DFT results

When trigonal Te in P3_121, trigonal (+3.6% (0001) biaxial strain, out-of-plane dimension fixed) is calculated with PBE+D3(BJ), the lowest optical phonon at the zone centre (negative if imaginary) is 81.99 cm⁻¹.

We ran r²SCAN on Zr3HfS8 in C222, orthorhombic and found that its calculated smallest direct gap is 0.705 eV.

When Ba2ZrTaO6 in P4/mmm is calculated with PBEsol, the density of states within about 0.2 eV of the Fermi level is 0.188 states/eV per atom, the shear modulus (Hill average) is 100.0 GPa, the Young's modulus (Hill average) is 252.6 GPa, the elastic constant C11 is 360.4 GPa, the elastic constant C12 is 90.21 GPa and the elastic constant C13 is 86.25 GPa.

We ran r²SCAN on PbSi2C2Sn in P3m1, trigonal (remark: doubtful) and found that its density of states within about 0.4 eV of the Fermi level is 0.220 states/eV per atom.

We ran vdW-DF-cx on MgHgS2 in R3m (-1.5% biaxial strain in the (0001) plane) and found that its energy relative to the unstrained cell is 3.035 meV/atom and its mean in-plane stress, positive in tension is -1.308 GPa.

We ran PBE on cubic perovskite BiAlO3 (under 5 GPa) and found that its calculated smallest direct gap is 1.993 eV.

When NbRuCo2 in P4/mmm is calculated with PET-OMat-S (machine-learned potential) (remark: without LO-TO splitting), the top optical phonon is 230 cm⁻¹.

When AlYIn2N4 in P3m1, trigonal is calculated with SevenNet-0 (machine-learned potential), the elastic constant C44 is 32.52 GPa.